Calculated properties

Formula; Space group; System; Method; Result
CaTiGa; P4/nmm, no. 129; cell parameters taken from CaScGa; WC; average DOS within approximately ±0.2 eV of the Fermi level 0.700 states/eV per atom
ordered Ge0.5Sn0.5S1.5Te0.5; P3m1, no. 156; -1.5% biaxial strain in (0001), no Poisson relaxation; r²SCAN+D3(BJ); "average DOS within approximately ±0.2 eV of the Fermi level 0.303 states/eV per atom; energy relative to the unstrained structure 5.024 meV per atom; mean in-plane normal stress in the tension-positive convention -2.421 GPa"